First-principles data

PBEsol ΔSCF on r2SCAN+rVV10 geometries run on pristine (010) facet of Pnma NiSi (smallest lattice constant b), N atom (bonded to 2 H and C, and to Si of the surface) of intact adsorbed MeNH2, coverage 0.89 per nm² (remark: not checked against measurements; the thin slab distorts; the surface is metastable, as it has a lower form) finished: core-level N 1s binding-energy shift (relative to N bonded to 2 H and C in gaseous MeNH2, after adding the adsorbate-free surface's work function) = 0.57 eV
PBEsol ΔSCF on r2SCAN+rVV10 geometries run on β-Si3N4(0001) surface with 6.0 NH2 and 6.0 NH groups per nm², N atom (in C6H20N4Ta; bonded to 2 C and Ta; one of 3 alike) of the adsorbed product of the step N-Ta(NMe2)4* + NH3 → N-Ta(NH2)(NMe2)3* + HNMe2 (earlier: Ta(NMe2)5 binds at N-H and loses NMe2 as HNMe2), coverage 0.67 per nm² (remark: not checked against measurements; the product may have lower forms) finished: core-level N 1s binding-energy shift relative to N bonded to 2 C and Ta in gaseous Ta(NMe2)5, a mean over 5 such atoms = -0.89 eV
r2SCAN ΔSCF on r2SCAN+rVV10 geometries run on TiSi2(001) (Strukturbericht C54, clean surface), N atom (bonded to 2 C and Ta, and to Ti of the surface; one of 2 alike) of intact adsorbed Ta(NtBu)(NEt2)3, coverage 0.64 per nm² (remark: not checked against measurements; the thin slab distorts; the surface is metastable, as it has a lower form; partly dissociated, with a bond stretched by over 18%; at best metastable, as a reacted form is lower; a bond of the surface opens) finished: core-level N 1s binding-energy shift (relative to N bonded to 2 C and Ta in gaseous Ta(NtBu)(NEt2)3, after adding the adsorbate-free surface's work function) = -0.91 eV, initial-state part of the N 1s shift (relative to N bonded to 2 C and Ta in gaseous Ta(NtBu)(NEt2)3, after adding the adsorbate-free surface's work function) = 1.11 eV, final-state (screening) part of the N 1s shift (relative to N bonded to 2 C and Ta in gaseous Ta(NtBu)(NEt2)3, after adding the adsorbate-free surface's work function) = -2.02 eV
PBEsol ΔSCF on HSE06 geometries run on SiO2/GaN system (polar GaN orientations), N atom (bonded to 1 Ge at 1.78 Å and 3 Ga at 2.04 to 2.06 Å; bonded to the added Ge; 1.3 Å into the GaN from the interface at the Ga face (0001) of GaN) at a Ga dangling bond (backed by three N) with Ge in place of the Ga (charge +2; 1.2 Å into the GaN from the interface at the Ga face (0001) of GaN) in a stack (remark: atoms' shifts narrowly missed their lab check; one small model of the interface; a final state kept from drawing electrons into an empty level) finished: N 1s chemical shift relative to the same atom in the absence of the defect = 1.85 eV, N 1s chemical shift due to initial-state effects, relative to the same atom in the defect-free system = 2.01 eV, final-state component of the N 1s CLS vs. the same atom in the defect-free cell = -0.16 eV
HSE06 ΔSCF on r2SCAN+rVV10 geometries run on fluorinated monoclinic HfO2(-111), with 18.3 F per nm², N atom (bonded to 2 C and Ta, and to Hf of the surface; N-C 1.48 to 1.49 Å, N-Ta 2.26 Å, N-surface Hf 2.28 Å) of intact adsorbed Ta(NMe2)5, coverage 0.76 per nm² (remark: not checked against measurements; the surface is metastable, as it has a lower form; a bond of the surface opens) finished: core-level N 1s binding-energy shift relative to N bonded to 2 C and Ta in gaseous Ta(NMe2)5, a mean over 5 such atoms = 2.74 eV
r2SCAN ΔSCF on r2SCAN+rVV10 geometries run on pristine tantalum (110) substrate, N atom (bonded to 2 C and Hf) of intact adsorbed HfCp(NMe2)3, coverage 0.81 per nm² (remark: not checked against measurements; partly dissociated, with a bond stretched by over 18%; the hole is probably overscreened in this small cell; a charge-transfer final state, so the main line may lie higher) finished: core-level N 1s binding-energy shift (relative to N bonded to 2 C and Hf in gaseous HfCp(NMe2)3, a mean over 3 such atoms, after adding the adsorbate-free surface's work function) = 0.25 eV, final-state (screening) part of the N 1s shift (relative to N bonded to 2 C and Hf in gaseous HfCp(NMe2)3, a mean over 3 such atoms, after adding the adsorbate-free surface's work function) = -1.72 eV
RPBE ΔSCF on r2SCAN+rVV10 geometries run on bare Ti(0001), N atom (in C4H10NSi; bonded to 2 C and Si) of reacted SiMe2(NMe2)2 (split into C4H10NSi (on Ti), 2 × H (on Ti) and C2H6N (on Ti)), coverage 0.84 per nm² (remark: not checked against measurements; other products may be lower; the hole is probably overscreened in this small cell) finished: vacuum-referenced N 1s binding-energy shift (work function of the adsorbate-free surface added) vs. gas-phase SiMe2(NMe2)2 (N bonded to 2 C and Si) = -0.42 eV
PBEsol ΔSCF on r2SCAN+rVV10 geometries run on bare β-Ga2O3(010), N atom (bonded to 2 C and Hf, and to Ga of the surface; N-C 1.49 to 1.50 Å, N-Hf 2.20 Å, N-surface Ga 2.02 Å) of intact adsorbed HfCp(NMe2)3, coverage 0.73 per nm² (remark: not checked against measurements; the surface is metastable, as it has a lower form; partly dissociated, with a bond stretched by over 18%; a bond of the surface opens) finished: N 1s binding-energy shift relative to gas-phase HfCp(NMe2)3 (N bonded to 2 C and Hf), averaged over 3 atoms of this kind = 1.84 eV
PBEsol ΔSCF on r2SCAN+rVV10 geometries run on hydroxylated h-La2O3(0001) with 10.0 OH nm⁻², N atom (in C6H18N3Ti; bonded to 2 C and Ti; accepting an H bond from O; one of 3 alike) of the adsorbed product of the step O-H* + Ti(NMe2)4 → O-Ti(NMe2)3* + HNMe2, coverage 0.83 per nm² (remark: not checked against measurements; one of several forms of this termination; the surface is metastable, as it has a lower form; the product may have lower forms; a little less sure, as it converged slowly) finished: N 1s BE shift (ref. N bonded to 2 C and Ti in TDMAT gas) = -1.60 eV
HSE06 ΔSCF on r2SCAN geometries run on alpha-GaN, Pb atom occupying a Ga lattice site (PbGa), charge +1, atom: N with 3 Ga at 1.96 Å and 1 Pb at 2.14 Å, 2.1 Å from the defect (remark: such values missed their lab check) finished: N 1s core-level shift relative to the perfect crystal = 0.67 eV
RPBE ΔSCF on r2SCAN+rVV10 geometries run on Ir(111)-(2×2)-O (θ = 1/4, fcc sites), N atom (bonded to 2 C and Zr; N-C 1.37 to 1.45 Å, N-Zr 2.15 Å; one of 2 alike) of intact adsorbed ZrCp(NMe2)3, coverage 0.98 per nm² (remark: not checked against measurements) finished: core-level N 1s binding-energy shift (relative to N bonded to 2 C and Zr in gaseous ZrCp(NMe2)3, a mean over 3 such atoms, after adding the adsorbate-free surface's work function) = 0.15 eV
HSE06 ΔSCF on r2SCAN+rVV10 geometries run on clean p(2×2)-reconstructed Si0.5Ge0.5(100) surface with asymmetric dimers, N atom (bonded to 2 H and N, and to Si of the surface) of intact adsorbed N2H4, coverage 0.82 per nm² (remark: not checked against measurements; one random arrangement of the alloy) finished: N 1s CLS vs. the N site with 2 H and one N as bonded neighbors in gas-phase N2H4 = 1.01 eV
HSE06 ΔSCF on r2SCAN geometries run on hexagonal BN, C–B defect pair (CN–BN), at the measured lattice, charge +1, atom: N with 3 B at 1.45 to 1.49 Å, 2.8 Å from the defect (remark: such values missed their lab check) finished: N 1s core-level shift relative to the perfect crystal = 1.28 eV
HSE06 ΔSCF on r2SCAN+rVV10 geometries run on α-cristobalite SiO2(101) with 4.9 single silanols per nm², N atom (in C7H10HfN; bonded to 2 C and Hf; accepting an H bond from O) of the adsorbed product of the step O-Hf(C5H5)(NMe2)2* → O-Hf(C5H5)(NMeCH2)* + HNMe2 (earlier: HfCp(NMe2)3 binds at O-H and loses NMe2 as HNMe2), coverage 0.61 per nm² (remark: not checked against measurements; the product may have lower forms) finished: N 1s binding-energy shift relative to gas-phase HfCp(NMe2)3 (N bonded to 2 C and Hf), averaged over 3 atoms of this kind = -0.09 eV
RPBE ΔSCF on r2SCAN+rVV10 geometries run on pristine molybdenum (110) substrate, N atom (bonded to H, C and Si, and to Mo of the surface; one of 2 alike) of intact adsorbed SiH2(NHtBu)2, coverage 0.65 per nm² (remark: not checked against measurements; at best metastable, as a reacted form is lower) finished: core-level N 1s binding-energy shift (relative to N bonded to H, C and Si in gaseous SiH2(NHtBu)2, after adding the adsorbate-free surface's work function) = -0.26 eV
r2SCAN ΔSCF run on monoclinic HfO2(010) slab contacted on both sides by TiN(001), N atom (bonded to 6 Ti at 2.08 to 2.20 Å; 3.0 Å from the defect's centre; 2.1 Å into the electrode from the electrode's outer plane) at an N vacancy (4.2 Å into the electrode from the electrode's outer plane) in a stack (remark: atoms' shifts narrowly missed their lab check; one small model of the interface; the stack has a lower, rebuilt form) finished: N 1s chemical shift relative to the same atom in the absence of the defect = 0.12 eV
r2SCAN ΔSCF on r2SCAN+rVV10 geometries run on (111)-oriented bixbyite In2O3 with a bare surface, N atom (bonded to 2 C and Hf; one of 2 alike) of intact adsorbed Hf(NMe2)4, coverage 0.56 per nm² (remark: not checked against measurements) finished: N 1s ΔBE (ref.: N bound to 2 C and 1 Hf in gaseous Hf[N(CH3)2]4) = -0.04 eV, initial-state contribution to ΔCEBE(N 1s) w.r.t. N bonded to 2 C and Hf in an isolated Hf(NMe2)4 molecule = 0.93 eV, screening contribution ΔE_scr to the N 1s XPS shift from N with 2 C and one Hf as nearest neighbours in Hf(NMe2)4 vapour = -0.97 eV
RPBE ΔSCF on r2SCAN+rVV10 geometries run on bare Co(0001), N atom (bonded to 3 C, and to Co of the surface) of intact adsorbed NMe3, coverage 1.19 per nm² (remark: not checked against measurements) finished: core-level N 1s binding-energy shift (relative to N bonded to 3 C in gaseous NMe3, after adding the adsorbate-free surface's work function) = 0.07 eV
r2SCAN ΔSCF run on zinc-blende GaAs, vacancy–N defect pair (VAs–NAs), charge +3, atom: N with 4 Ga at 1.97 to 2.12 Å, part of the defect (remark: such values missed their lab check; one k-point can split like atoms by about 0.3 eV) finished: N 1s XPS chemical shift vs. N on the As site (q = 0) = 0.74 eV, N 1s initial-state CLS vs. N_As (q = 0) = 0.75 eV, final-state component of the N 1s CLS (vs. N_As with q = 0) = -0.01 eV
r2SCAN ΔSCF on r2SCAN+rVV10 geometries run on clean Cu2O(111) slab, N atom (in C5H8N2; bonded to 3 C; one of 2 alike) of reacted 1,3-dimethylimidazol-2-ylidene (turned into C5H8N2O (with O from the slab, with no bond to the surface)), coverage 0.81 per nm² (remark: not checked against measurements; another termination may be more stable; the surface is metastable, as it has a lower form; includes a rearrangement of the slab; other products may be lower; less sure, as electrons probably drifted into a level that the hole pulls down) finished: chemical shift of the N 1s binding energy relative to N bonded to 3 C in gaseous IMe = 0.51 eV, final-state (screening) part of the N 1s shift (relative to N bonded to 3 C in gaseous IMe) = -1.43 eV
RPBE ΔSCF on r2SCAN+rVV10 geometries run on bare CoSi2(111), ending in a Si-Co-Si trilayer, N atom (in C8H24N4Ta; bonded to 2 C and Ta; one of 3 alike) of reacted Ta(NMe2)5 (split into C8H24N4Ta (on Co and Si) and C2H6N (on Si)), coverage 0.91 per nm² (remark: not checked against measurements; other products may be lower) finished: core-level N 1s binding-energy shift (relative to N bonded to 2 C and Ta in gaseous Ta(NMe2)5, a mean over 5 such atoms, after adding the adsorbate-free surface's work function) = 0.26 eV
RPBE ΔSCF on r2SCAN+rVV10 geometries run on NH/TiN(111) (1 ML, bulk-continuation N sites), N atom (in C6H18N3Ti; bonded to 2 C and Ti; accepting an H bond from N; one of 2 alike) of the adsorbed product of the step N-Ti(NEtMe)3* + NH3 → N-Ti(NH2)(NEtMe)2* + HNEtMe (earlier: Ti(NEtMe)4 binds at N-H and loses NEtMe as HNEtMe), coverage 1.08 per nm² (remark: not checked against measurements; an idealized termination; the product may have lower forms; the hole is probably overscreened in this small cell) finished: core-level N 1s binding-energy shift (relative to N bonded to 2 C and Ti in gaseous Ti(NEtMe)4, after adding the adsorbate-free surface's work function) = -2.30 eV
HSE06 ΔSCF on r2SCAN+rVV10 geometries run on hydroxylated α-Al2O3(0001) termination with 15.3 μ-OH/nm², N atom (in a molecule with no bond to the surface; bonded to H, N and C; donating an H bond to O) of intact adsorbed benzotriazole, coverage 0.73 per nm² (remark: not checked against measurements) finished: core-level N 1s binding-energy shift (relative to N bonded to H, C and N in gaseous benzotriazole) = -1.76 eV
HSE06 ΔSCF on r2SCAN+rVV10 geometries run on Ge(100)-(2×1), with one Cl on each dimer atom, N atom (in C8H24HfN4; bonded to 2 C and Hf, and to Ge of the surface) of reacted Hf(NMe2)4 (turned into C8H24ClHfN4 (with Cl from the slab, on Ge)), coverage 0.78 per nm² (remark: not checked against measurements; other products may be lower) finished: N 1s ΔBE (ref.: N bound to 2 C and 1 Hf in gaseous Hf[N(CH3)2]4) = 1.44 eV